{"formula": "α-cristobalite SiO₂(101) surface with 4.9 single silanol groups per nm²", "case": "Sb atom (in C6H19N3Sb; bonded to 3 N, and to O of the surface) of reacted Sb(NMe2)3 (turned into C6H19N3Sb (with H from the slab, on O)), coverage 0.61 per nm²", "xc": "r2SCAN ΔSCF on r2SCAN+rVV10 geometries", "remark": "not checked against measurements; other products may be lower; less sure, as electrons probably drifted into a level that the hole pulls down", "core-level Sb 3d5/2 binding-energy shift (relative to Sb bonded to 3 N in gaseous Sb(NMe2)3) [eV]": 0.56, "final-state (screening) part of the Sb 3d5/2 shift (relative to Sb bonded to 3 N in gaseous Sb(NMe2)3) [eV]": -0.65}